Simulation summary

| Formula | Symmetry | Case | Theory | Remark | Result |
|---|---|---|---|---|---|
| reaction TiCl4(g) + Si2Cl6(g) + 5 H2(g) → TiSi2(s) + 10 HCl(g) | - | - | ωB97M-V with measured sublimation enthalpies and rev-vdW-DF2's formation energy of the solid | this method missed its lab check | enthalpy change of the reaction at 298 K 6.34 eV |
| perovskite-type SrTiO3 with 2 La and 1 vacancy, both on the Sr sublattice, per 4 formula units | - | lowest arrangement found, stress-free, space group Amm2, pseudocubic axes a ≤ b ≤ c | r²SCAN+rVV10 | not checked against measurements | a 3.847 Å; unit cell parameter b 3.883 Å; unit cell parameter c 3.894 Å; cell volume per formula unit 58.16 Å3; average cation–anion–cation bond angle between linked octahedra 166.0 deg |
| LiF(100) | - | reaction Li* + F* + SiBr4(g) → LiBr* + SiFBr3(g) at a top Li atom (originally bonded to 5 F), 1.18 nm² cell | RPBE//r²SCAN+rVV10 | not checked against measurements | reaction energy of the ligand uptake step 0.03 eV |
| the gas-phase dissociation Mn(allyl)⁻ → Mn + allyl⁻ | - | - | ωB97M-V//ωB97X-D3(BJ) | not checked against measurements | dissociation energy D_0 1.22 eV |
| amorphous Al2O3 with 7.2×10¹⁴ OH/cm² | - | reaction O-H* + Hf(NMe2)4 → O-Hf(NMe2)3* + HNMe2 (Hf(NMe2)4 = tetrakis(dimethylamido)hafnium) at a full inhibitor layer of bis(dimethylamino)dimethylsilane (bound by SiMe2(NMe2)2 + H* → SiC4H12N* + C2H7N; 1.8 per nm²), 1.11 nm² cell, gas at 10 Pa | transition-state theory on rev-vdW-DF2//r²SCAN+rVV10 | not checked against measurements; one patch of a glass that a learned potential made; the slab has a lower form; the top may be a constrained point on the way into the layer; with estimated vibrations | Arrhenius activation energy for reaction from the adsorbed state (250 °C) 0.49 eV; log10 of the first-order rate constant for reaction of the adsorbed species, in s⁻¹, at 250 °C 3.4; decadic logarithm of the reverse reaction rate constant, k in s⁻¹, at 250 °C 5.9; log10 γ (γ = reaction probability per collision) at 250 °C -11.5 |
| the gas-phase dissociative electron attachment e⁻ + BBr3(NCMe) → BBr2(NCMe) + Br⁻ | - | NCMe: acetonitrile | r²SCAN-D4//ωB97X-D3(BJ) | not checked against measurements | 0 K thermochemical limit for the reaction -0.60 eV |
| F-terminated Si(100)-(2×1), one F per dimer atom | - | etch step F2(g) → F (on a further Si and a further Si) + F (on the site's own Si), with the surface's Si-Si parted (the first reaction of F2 near the Si-Si back bond of (*Si)2SiF2; once the site has reacted with 1 F2), 1.18 nm² cell | HSE06-D3(BJ)//r²SCAN+rVV10 | r2SCAN+rVV10 missed its lab check on barriers; another bond may react more easily; the saddle may be that of another motion | activation barrier relative to the adsorbed state 0.09 eV; transition state energy with respect to the separated reactants 0.05 eV; Ea,rev 5.71 eV; largest cumulative energy rise between any state and a later one on the reaction pathway 0.09 eV |
| bcc W(110) / 7 atomic planes of N-terminated rock-salt TiN(111) / fcc Cu(111) junction | - | listed from the bottom up, matched at 10:9:12 surface cells, strained by up to 2.2%, each crystal's close-packed rows turned from the last one's by 0° then 29° | r²SCAN + Landauer transport | this method missed its lab check on sharp joins of pure metals; an idealized interface | resistance-area product 11.1 fΩ m²; 1 − T̄ for electrons incident from the lower W (T̄ = mean transmission probability) 90.2 %; average probability that an electron coming from the upper Cu is reflected 92.6 %; conductance per area from the Landauer formula 0.08229 ×10¹⁵ S/m² |
| Mo | Im-3m | vacancy-mediated jump of one Hf solute atom into an adjacent vacant Mo site, 2.73 Å jump with fractional vector 0.5, 0.5, 0.5 | LAK + a wind-force scattering model | the same calculation in r2SCAN missed its lab check; its sign is often wrong in transition metals | wind effective charge–resistivity product K for current along the hop direction (negative if the atom is pushed with the electrons) 68 uOhm cm |
| inverse spinel Zn2SnO4 | P4_122 | In_Zn center, on the 4a site with 6 O neighbours at a mean 2.13 Å, in the growth that favours it most, with chemical potentials relative to the elements of -0.42 eV for In and -0.48 eV for Zn | r²SCAN with HSE06 band edges | not checked against measurements | E_form at the VBM (q = +1) -2.74 eV; midgap formation energy -1.10 eV |
| gas-phase dissociation Et2S2 → CH3CHSSCH2CH3 + H | - | parent molecule: diethyl disulfide | r²SCAN-D4//ωB97X-D3(BJ) | not checked against measurements | bond cleavage energy at 0 K 3.73 eV |
| electron-induced heterolytic cleavage of gas-phase Co(NO) into the Co cation and the NO anion | - | - | r²SCAN-D4//ωB97X-D3(BJ) | not checked against measurements; a ground state's spin is unsure; lacks the spin-orbit correction | 0 K thermochemical limit for the reaction 9.53 eV |
| fluorinated β-Ga2O3(010), with 11.6 F per nm² | - | reaction Ga(OCH3)2* + F* + CH3OH(g) → Ga(OCH3)3* + HF(g) at a top Ga atom (originally bonded to 3 F and 2 O), 1.37 nm² cell | HSE06-D3(BJ)//r²SCAN+rVV10 | not checked against measurements; a state may be metastable; the surface is metastable, as it has a lower form | reaction energy of the ligand uptake step 0.10 eV |
| gas-phase reaction Al(nBu)Cl2 → AlCl2 + nBu | - | - | a collision-limit estimate on ωB97M(2)//PBE0-D3(BJ) | not checked against measurements | log₁₀ of the upper-bound high-pressure-limit rate coefficient in s⁻¹ at 200 °C -17.4; log₁₀ of the upper-bound high-pressure-limit rate coefficient in s⁻¹ at 300 °C -10.8; log₁₀ of the upper-bound high-pressure-limit rate coefficient in s⁻¹ at 400 °C -6.3 |
| RhSi | P2_13 | N_i center | RPBE | not checked against measurements | ΔEf relative to the most stable N site (Rh-rich limit set by E_f = 0 for a native defect) 0.61 eV; ΔEf relative to the most stable N site (Si-rich limit set by E_f = 0 for a native defect) 0.70 eV; formation energy relative to the most stable N site, at the midpoint of the chemical potential range 0.00 eV |
| HCN adsorbed on Ru(10-11) | - | - | optB88-vdW//rev-vdW-DF2 | the same calculation in rev-vdW-DF2 missed its lab check | Ead (negative = bound) -2.30 eV; formation energy E_f with respect to gaseous CH4, NH3 and H2 0.80 eV |
| H⁺-consuming complexation of aqueous [Ti(OH)4(H2O)2] by HCO3⁻ yielding [Ti(HCO3)(OH)3(H2O)2] and H2O | - | ligand, in any protonation state: carbonate | ωB97M-V/SMD//B3LYP-D4 with 12 explicit outer waters | not checked against measurements, and ωB97M-V/SMD's mean absolute error on binding constants is 1.8 log units | log_10 K (25 °C) 11.6; ΔrG° at 25 °C -66.3 kJ mol⁻¹ |
| gas-phase reaction CH3N(CH3)CHCH2 → HN(CH3)2 + C2H2 | - | - | r²SCAN-D4//PBE0-D3(BJ) | not checked against measurements | reaction enthalpy ΔrH at T = 298 K 184.2 kJ mol⁻¹ |
| LaIr2As2 | P4/nmm | r2SCAN structure | HSE06 + Boltzmann transport with a constant mean free path | the same calculation in r2SCAN missed its lab check | weak-field ordinary Hall coefficient at 295 K with the magnetic field along the a axis 1.78 ×10⁻¹⁰ m³/C; ordinary weak-field Hall coefficient at 295 K with the field along the c axis (negative for electron-like carriers) 5.55 ×10⁻¹⁰ m³/C; directional mean of the ordinary Hall coefficient for ωcτ ≪ 1 at 295 K (RH < 0 for electrons) 3.04 ×10⁻¹⁰ m³/C |
| Ru(cyclo[CH2CHCHCHCHCH])(CO)3 adsorbed on Al-terminated RuAl(100) | - | - | rev-vdW-DF2 | some starts fell apart, so it may be short-lived | net Bader charge of the adsorbate -2.60 e; work function shift on adsorption at 1 adsorbate per 1.61 nm² 0.83 eV; highest harmonic vibrational frequency of the adsorbate 3064 cm-1 |
| gaseous MoO2Cl2(AsH3) | - | name: (arsine)dichlorodioxomolybdenum | binary-encounter-Bethe (BEB) theory on Hartree-Fock orbitals with an ωB97M-V threshold | not checked against measurements; Hartree-Fock's electronic state may differ from DFT's | total ionization cross section at an incident electron energy of 100 eV 15.9 Å²; total ionization cross section at an incident electron energy of 200 eV 12.8 Å²; total ionization cross section at an incident electron energy of 500 eV 7.63 Å²; total ionization cross section at an incident electron energy of 1000 eV 4.65 Å² |
| polar o-Hf0.5Zr0.5O2 with 6.25% of the cations replaced by B and 1.56% of the O sites left vacant as compensation | - | stress-free, one quasi-random Hf15Zr15B2O63 cell, single domain, axis 1 the long one and 3 along the polarization as counted from fluorite | r²SCAN+rVV10 | not checked against measurements | effective piezoelectric coefficient d33,f of a clamped film along c -3.23 pm/V |
| gas-phase dissociation HfEt → Hf + C2H5 | - | - | r²SCAN-D4//ωB97X-D3(BJ) | not checked against measurements; an atom's spin-orbit lowering may be too small | bond cleavage energy at 0 K 2.61 eV |
| methylated amorphous SiO2 (a model of SiOCH), with 2.8 Si-CH3 and 1.4 OH per nm² | - | reaction Ru(tmm)(CO)3 → Ru(tmm)(CO)2* + CO (Ru(tmm)(CO)3 = tricarbonyl(trimethylenemethane)ruthenium) at a full inhibitor layer of benzoic acid (bound by PhCOOH + OH* → C7H5O2* + H2O; 0.7 per nm²), 1.45 nm² cell | r²SCAN+rVV10 | not checked against measurements; one patch of a glass that a learned potential made; the slab may have a lower form | ETS relative to the separated reactants 1.11 eV; activation energy from the adsorbed state 1.71 eV; ΔE‡ shift of the TS level by the inhibitor (inhibited − uninhibited, best site on each) -0.09 eV; energy of the adsorbed products relative to the separated reactants 0.76 eV; net reaction energy with reactants and products at infinite separation 1.08 eV |